Simulation summary

| Crystal | Space group | System | Functional | Remark | Result |
|---|---|---|---|---|---|
| titanium tungsten niobium sulfide TiW2NbS8 | P3m1 | under biaxial strain of +2% in the (0001) plane | DFT-PBE | - | density of states within about 0.4 eV of the Fermi level 0.307 states/eV per atom |
| Mo3ReS5Se3 | Cm | under biaxial strain of +1.2% in the (100) plane | GFN1-xTB (tight binding) | - | density of states within about 0.4 eV of the Fermi level 0.256 states/eV per atom |
| lithium gallium vanadium sulfide LiGaVS4 | Imma | - | DFT-PBE | - | density of states within about 0.4 eV of the Fermi level 0.443 states/eV per atom; spin polarisation near the Fermi level 77.36 %; largest spin moment on one atom 1.065 μB |
| lanthanum iron phosphide LaFe4P12 | Im-3 | ε = -2.4% along [111], all other strain components zero | DFT-PBE | - | density of states within about 0.4 eV of the Fermi level 0.299 states/eV per atom; uniaxial stress, positive in tension -7.848 GPa |
| TiMoS2Se2 | P3m1 | - | PBE+D3(BJ) | - | density of states within about 0.4 eV of the Fermi level 0.262 states/eV per atom |
| hafnium tantalum chromium carbide HfTa3Cr2C6 | C2 | antiferromagnetic order between adjacent (001) planes | DFT-PBE | - | density of states within about 0.4 eV of the Fermi level 0.406 states/eV per atom; largest spin moment on one atom 1.832 μB |
| In | C2/m | - | DFT-PBE | - | density of states within about 0.4 eV of the Fermi level 0.494 states/eV per atom; energy relative to the Pm-3m structure -69.88 meV/atom |
| zirconium tantalum tungsten carbide ZrTaWC3 | P-3m1 | P-3m1 ordering, 0% unlike pairs | DFT-PBEsol | - | density of states within about 0.4 eV of the Fermi level 0.326 states/eV per atom; energy relative to the P3m1 order 23.35 meV/atom |
| TiNb2N3 | P4/mmm | +1.12% shear strain between [110] and [001] | DFT (LDA) | - | density of states within about 0.4 eV of the Fermi level 0.462 states/eV per atom |
| zirconium tantalum niobium nitride ZrTaNb4N6 | C2/m | under biaxial strain of +1% in the (100) plane | DFT-PBEsol | - | density of states within about 0.4 eV of the Fermi level 0.326 states/eV per atom; energy relative to the unstrained cell 3.007 meV/atom; mean in-plane stress, positive in tension 4.670 GPa |
| Ta-Al compound TaAl5 | P6322 | - | DFT (r2SCAN) | doubtful | density of states within about 0.4 eV of the Fermi level 0.437 states/eV per atom |
| MnFePtCo | P4mm | -1.2% biaxial strain in the (100) plane | DFT-PBEsol | doubtful | density of states within about 0.4 eV of the Fermi level 0.965 states/eV per atom; largest spin moment on one atom 3.133 μB; energy relative to the unstrained cell 3.731 meV/atom; mean in-plane stress, positive in tension -3.892 GPa |